DFT results

compound, symmetry, functional, result
Cl₃RbV, "P6₃/mmc, #194", DFT-PBE, D_calc 3.01 g cm⁻³; formation energy ΔE_cp relative to the most competing phases -48 meV/atom; E_coh per atom 3.68 eV/atom
LiNdS2, Pmma, DFT (r2SCAN), D_calc 3.90 g cm⁻³; density of states at the Fermi energy 0.115 per eV per atom